Calculations on a vacant Al site paired with a Zr-for-Al substitution (Va<sub>Al</sub>–Zr<sub>Al</sub>) in aluminum nitride (charge -1, spin 1/2, about C1 symmetry, nucleus: Zr with 5 N at 1.93 to 2.52 Å, part of the defect, 4.27 Å from the atom with the most spin) with r2SCAN on HSE06 geometries (remark: the isotropic part lacks core polarization; in a test radical the isotropic part was over 25% off the all-electron value) yield an anisotropic component (A∥ − A<sub>iso</sub>)/2 of the ⁹¹Zr hyperfine tensor of -0.15 MHz.

Calculations on a loss peak (mostly the umbrella of CH3 bonded to Si) in the infrared difference spectrum (after less before, reacting groups only, field normal to the surface, 20 cm-1 line width) of the step O-SiMe3* + AlCl3 → O-AlCl2* + SiMe3Cl (earlier: SiMe3(NMe2) binds at O-H and loses NMe2 as HNMe2) on α-cristobalite SiO2(101) with 4.9 single silanols per nm² (1.6 nm² cell) with r2SCAN+rVV10 (remark: such values missed their lab check in r2SCAN+rVV10; the product may have lower forms) yield a harmonic frequency of 1284 1/cm.

With DD-PBE0 on HSE06 geometries, we obtain for a N-for-O substitution paired with a C-for-O substitution (N<sub>O</sub>–C<sub>O</sub>) in ordered Hf<sub>0.5</sub>Zr<sub>0.5</sub>O<sub>2</sub> in Pc, monoclinic (polar orthorhombic phase, Hf and Zr in alternate (001) planes, charge 0, spin 1/2, on the O site with 2 Hf and 2 Zr at a mean 2.19 Å and the O site with 2 Hf and 2 Zr at a mean 2.19 Å, about C1 symmetry, nucleus: Hf with 6 O at 2.07 to 2.22 Å and 1 C at 2.38 Å, 2.38 Å from the atom with the most spin) a local spin population from Voronoi analysis of 0.058 electrons.

Calculations on a single W adatom on the Cu_0.75Co_0.25 top layer of Cu(100) with transition-state theory on r2SCAN+rVV10 (remark: not checked against measurements; the adatom is metastable, as it's lower once it enters or rearranges the surface; probably depends on the cell's size; functionals disagree on its spin; the added element's arrangement is assumed; the prefactor is assumed, and may be tenfold off) yield a k<sub>ex</sub> per path, adatom ↔ surface atom (T = 25 °C) of 430 s⁻¹, a k<sub>ex</sub> per path, adatom ↔ surface atom (T = 100 °C) of 59000 s⁻¹, a k<sub>ex</sub> per path, adatom ↔ surface atom (T = 250 °C) of 1.8e+07 s⁻¹ and a k<sub>ex</sub> per path, adatom ↔ surface atom (T = 400 °C) of 4.4e+08 s⁻¹.

Calculations on a bilayer of GaSe-type GaInS2 (S-Ga-In-S from the bottom) on SnS2 in AbC BccB stacking (site letters run upward, cations lowercase and anions uppercase, layers constrained to equal in-plane lattice constants) with r2SCAN+rVV10 (remark: not checked against measurements) yield an energy relative to AbC AbbA stacking of -1.66 meV per unit cell, an interlayer gap Δz between the interfacial atomic planes of 3.107 Å, an out-of-plane potential difference (top minus bottom, in vacuum) of -393.9 mV, a wavenumber of the rigid-layer shear mode of 17.1 1/cm, an interlayer breathing frequency ω<sub>LB</sub> in the rigid-layer model of 31.0 1/cm and an interlayer electron transfer (bottom to top) of -1.68 ×10¹² cm⁻².

Calculations on a Ge dangling bond (backed by three O) with added OH near the interface of GeO2 on Ge(001) (within non-crystalline GeO<sub>2</sub>, 3.6 Å from interface no. 2) with HISS (remark: one site in one model; a nearby site is lower; a lower state of another sort isn't counted; the site was built around H, so may be tight; a lower structure may be missing; not checked against measurements) yield a BE relative to a free OH radical (positive = bound), charge state 0 initial and final of 4.47 eV and a binding energy relative to an isolated OH radical (positive if bound), E<sub>F</sub> at the middle of the Ge gap of 4.47 eV.

Calculations on an isolated AlN(0001) slab of 7 cation planes built from the P6_3mc wurtzite phase (2×2 cell, 3 pairs of OH⁻ (+ face) and H⁺ (− face), 1 Al → La per 33 Å² cell, dopants mid-film in the middle layers) with r2SCAN+rVV10 (remark: not checked against measurements) yield a mean doping-induced bond-vector change in cation layer 1 from the positive polar face of 0.04 Å, a mean doping-induced bond-vector change in cation layer 2 from the positive polar face of 0.09 Å, a mean doping-induced bond-vector change in cation layer 3 from the positive polar face of 0.18 Å, a mean doping-induced bond-vector change in cation layer 4 from the positive polar face of 0.21 Å, a mean doping-induced bond-vector change in cation layer 5 from the positive polar face of 0.07 Å and a mean doping-induced bond-vector change in cation layer 6 from the positive polar face of 0.02 Å.

Calculations on a Ga atom (bonded to 4 O; 2.54 Å from the defect) at interstitial H (charge +1; as a hydroxyl; nearest metals Zn at 2.4 Å, Ga at 2.5 Å, Zn at 2.6 Å, Zn at 2.6 Å and Zn at 2.8 Å) in amorphous gallium zinc oxide with an atomic Ga:Zn ratio of 1:5 with LAK on r2SCAN geometries (remark: such values missed their lab check; a learned potential made the glass; includes a lasting rearrangement of the glass) yield a ⁷¹Ga quadrupolar coupling constant C_Q of -14.9 MHz.

Calculations on the reaction W(CH3)6* → W(CH3)5* + CH3* on Si-terminated tetragonal WSi2(112) precovered with 7.2 H per nm² (1.24 nm² cell) with harmonic transition-state theory on rev-vdW-DF2 (remark: this method missed its lab check on clean surfaces' barriers; any barrier to entering the layer is left out; may be too fast, as any rise to the separated fragments isn't counted) yield a log10(s<sub>r</sub>) at 300 °C, with s<sub>r</sub> the reactive sticking coefficient without blocking by the layer of -5.6.

With LAK on r2SCAN geometries, we obtain for a Ga atom (bonded to 4 O at 1.82 to 1.86 Å) in amorphous In-Ga-Zn-O (In:Ga:Zn = 2:3:1) (defect-free, melt-quenched sample 3) (remark: such values missed their lab check; a learned potential made the glass) a ⁷¹Ga quadrupolar coupling constant C_Q of 10.1 MHz.

Calculations on an ordered alloy with Os substituting for 1 of 16 Ru atoms in ruthenium in P6<sub>3</sub>/mmc, hexagonal (cell formula Ru<sub>15</sub>Os, SG P-6m2, charge 0, tensile axis [0001], other σ<sub>ij</sub> = 0) with RPBE yield a true tensile stress at 1% strain of 5.20 GPa, a true tensile stress at 2.5% strain of 12.5 GPa, a true tensile stress at 5% strain of 23.5 GPa, a true tensile stress at 7.5% strain of 32.8 GPa, a true tensile stress at 8.8% strain of 36.4 GPa and a true tensile stress at 10% strain of 39.0 GPa.

Calculations on HfCpCl3 adsorbed on Si-terminated HfSi(210) (axes b < c < a) with optB88-vdW//rev-vdW-DF2 (remark: the same calculation in rev-vdW-DF2 missed its lab check) yield an adsorption energy ΔE<sub>ads</sub> (exothermic negative) of -2.40 eV and a formation energy w.r.t. Hf(s) + CH<sub>4</sub>(g) + HCl(g) + H<sub>2</sub>(g) of -2.23 eV.

With RPBE on r2SCAN+rVV10 geometries, we obtain for a tetragonal P4mm PbTiO<sub>3</sub>(001) ferroelectric capacitor with Fe(001) electrodes under short-circuit boundary conditions (17 cation layers, PbO-terminated, bcc Fe strained to match the film, abrupt interfaces, single domain) (remark: not checked against measurements; carriers spilled into the film in r2SCAN+rVV10, so barriers and fields reflect a pinned band edge, not the interface) an electric field across the film thickness (negative when opposing the polarisation) of -2.0 MV/cm.

Calculations on Bi diffusion along the Σ11 (113)[1-10] symmetric tilt grain boundary in fcc Rh with DFT (r2SCAN) (remark: this method missed its lab check) yield an energy difference between substitutional Bi and the most stable state of Bi there of 0.00 eV and an energy difference between the substitutional Bi–vacancy pair on Rh sites and the most stable state of Bi there of 0.58 eV.

With r2SCAN+rVV10, we obtain for a gain peak (mostly the O-H stretch of OH bonded to Hf and Si; the higher in wavenumber of 2 such) in the infrared difference spectrum (after less before, reacting groups only, field normal to the surface, 20 cm-1 line width) of the step O-H* + HfCl4 → O-HfCl3* + HCl on Si(111), with one OH on each top Si atom (1.2 nm² cell) (remark: an idealized termination; the product may have lower forms) a harmonic frequency of 3691 1/cm.

Calculations on layered hexagonal (held flat) AlN with As on 2.08% of the anion sites (stress-free, Al48N47As cell) with DFT-PBEsol (remark: not checked against measurements) yield an energy relative to the wurtzite phase of 215.4 meV per formula unit.